First-principles data

[ωB97M-V with measured sublimation enthalpies] reaction 2 MoOCl4(g) + B2H6(g) → Mo(s) + MoO2Cl2(g) + 2 BCl3(g) + 3 H2(g) (remark: this method missed its lab check): reaction enthalpy at 298 K = -4.19 eV
[ωB97M(2) with measured sublimation enthalpies] the reaction Al(CH3CH(CH2)CH3)3(g) + 1/3 [CuCl]3(g) → Cu(s) + Al(CH3CH(CH2)CH3)2Cl(g) + CH3C(CH2)CH3(g) + 1/2 H2(g) (remark: the same calculation in ωB97M-V missed its lab check): reaction enthalpy at 298 K = -0.43 eV
[ωB97M-V with measured sublimation enthalpies] reaction Ni(CH2CHCH2)2(g) → Ni(s) + 4/3 CH3CHCH2(g) + C2H2(g) (remark: this method missed its lab check): reaction enthalpy at 298 K = 0.05 eV
[CCSD(T) with measured sublimation enthalpies] reaction Pt(CH3)3Cp(g) + 8 H2O(g) → Pt(s) + 8 CO(g) + 15 H2(g): reaction enthalpy at 298 K = 8.47 eV
[CCSD(T) with measured sublimation enthalpies] the reaction WCl5(g) + 5/4 N2H4(g) → W(s) + 5/4 N2(g) + 5 HCl(g): reaction enthalpy at 298 K = -1.37 eV
[ωB97M-V with measured sublimation enthalpies and rev-vdW-DF2's formation energy of the solid] the reaction 2 NiCp(NO)(g) + 3 Al(CH3)3(g) + 21/2 H2(g) → Ni2Al3(s) + 2 CpH(g) + 9 CH4(g) + 2 NH3(g) + 2 H2O(g) (remark: this method missed its lab check): reaction enthalpy at 298 K = -17.23 eV
[ωB97M-V with measured sublimation enthalpies] reaction CoCp(CO)2(g) + 5 O2(g) → Co(s) + 5 CO2(g) + 2 CO(g) + 5/2 H2(g) (remark: this method missed its lab check): reaction enthalpy at 298 K = -21.33 eV
[ωB97M-V with measured sublimation enthalpies and rev-vdW-DF2's formation energy of the solid] reaction consuming 8 Ti(CH3)Cl3(g) and 2 SiH4(g) and releasing 3 TiCl4(g), 4 TiCl3(g) and 8 CH4(g) per TiSi2(s) formed (remark: this method missed its lab check): reaction enthalpy at 298 K = -5.21 eV
[ωB97M(2) with measured sublimation enthalpies] reaction Ir(EtCp)(cod)(g) + 1/2 CH3OH(g) → Ir(s) + cod(g) + EtCpH(g) + 1/2 HCHO(g), EtCpH: 1-ethylcyclopentadiene, cod: 1,5-cyclooctadiene (remark: the same calculation in ωB97M-V missed its lab check): reaction enthalpy at 298 K = 1.59 eV